Simulation summary

a-SiO2 with a surface OH coverage of 4.1 per nm², reaction O-H* + HfCl4 → O-HfCl3* + HCl at a full inhibitor layer of 2,2,6,6-tetramethyl-3,5-heptanedione (enol) (bound by Hthd + OH* → C11H19O2* + H2O; 1.4 per nm²), cell footprint 1.45 nm²; ωB97M-V//r²SCAN+rVV10 (remark: not checked against measurements; one patch of a glass that a learned potential made; the reference layer relaxed to a lower form; the slab has a lower form); final-state energy with products adsorbed, relative to reactants at infinite separation: -0.67 eV; reaction energy to the fully separated products, referenced to the separated reactants: -0.87 eV
elementary step WOCl4* + SiCl3* → WOCl3* + SiCl4* on Si-terminated tetragonal WSi2(112); RPBE//rev-vdW-DF2 (remark: this method puts whole depositions too far uphill; the surface itself rearranges); reaction energy at infinite separation of the adsorbed species: 0.38 eV
Si40O70 model of amorphous SiOₓ with x = 1.75, reaction Si-O + HF → Si-F + H-O of one molecule with one Si-O bond, lowest located in a site search for this bond type; r²SCAN+rVV10 (remark: this method missed its lab check on reaction energies; the glass is a bond-switching model); reaction energy ΔE referenced to the isolated molecule and the bare glass, negative if favorable: -1.02 eV
elementary step CCCHCC* → CHCC* + C2* on θ-CuAl2(001) with Al termination; optB88-vdW//rev-vdW-DF2 (remark: not checked against measurements; the surface itself rearranges); reaction energy at infinite separation of the adsorbed species: -0.15 eV
clean (0001) facet of Ru, reaction AlMe2(OiPr) → AlMe(OiPr)* + Me* (AlMe2(OiPr) = isopropoxodimethylaluminium) at a full inhibitor layer of (dimethylamino)trimethylsilane (bound by SiMe3(NMe2) → SiC5H14N* + ½ H2; 1.9 per nm²), cell footprint 1.57 nm²; rev-vdW-DF2//r²SCAN+rVV10 (remark: not checked against measurements; the inhibitors move aside, over an unknown barrier); final-state energy with products adsorbed, relative to reactants at infinite separation: -1.07 eV
(111) surface of gold carrying 3.4 Br per nm² on the terrace, etch step *AuBr + *Br → AuBr2(g) (the Au is an adatom, and takes Br from the terrace), simulation cell with a 1.16 nm² cross-section parallel to the surface; RPBE//r²SCAN+rVV10 (remark: not checked against measurements; the open-shell product is less sure); reaction energy including product desorption: 0.40 eV; energy of the desorbed gaseous product relative to its adsorbed state: 1.03 eV
amorphous InGaZnO4 with 6.9 OH per nm², reaction O-H* + O-BCl2* → (O)2BCl* + HCl (later ligand exchange; following O-H* + BCl3 → O-BCl2* + HCl; the grafted B is bonded to one O and one OH of the surface), 1.16 nm² cell; HSE06-D3(BJ)//r²SCAN+rVV10 (remark: not checked against measurements; one patch of a glass that a learned potential made; the initial surface has a lower form); ΔE_rxn (separated products): 0.57 eV; energy of reaction to the adsorbed products (desorption not included): 0.08 eV
hydroxylated anatase TiO2(001), with 4.7 terminal OH per nm², reaction O-H* + Hf(NMe2)4 → O-Hf(NMe2)3* + HNMe2 (first ligand exchange), 1.28 nm² cell; RPBE//r²SCAN+rVV10 (remark: not checked against measurements; charge probably enters the slab's conduction band, so it's sensitive to the k-mesh and method); ΔE_rxn from the separated reactants to the separated products, at the most favourable site found: -0.54 eV
4H-SiC(0001) slab with every top-layer silicon atom terminated by one OH group, reaction OH* + aniline → NHPh* + H2O, cell footprint 0.98 nm²; r²SCAN+rVV10 (remark: not checked against measurements; on the hexagonally stacked one of this polytype's two terraces); final-state energy with products adsorbed, relative to reactants at infinite separation: 0.70 eV; reaction energy to the fully separated products, referenced to the separated reactants: 1.30 eV; ΔE_rxn (separated reactants → separated products, surface annealed): 1.18 eV; energy cost of desorbing the volatile by-product: 0.60 eV
the reaction AlCl3* → AlCl2* + Cl* on Al-terminated Al3Ta(110); rev-vdW-DF2 (remark: this method puts whole depositions too far uphill); reaction energy at infinite separation of the adsorbed species: 0.48 eV
H2O* + I* -> HI* + OH* step on the Si-terminated NiSi2(111) slab; RPBE//rev-vdW-DF2 (remark: not checked against measurements); reaction energy at infinite separation of the adsorbed species: 0.18 eV
CH3F* → CH3* + F* on Rh(111); RPBE//rev-vdW-DF2 (remark: not checked against measurements); reaction energy at infinite separation of the adsorbed species: 0.07 eV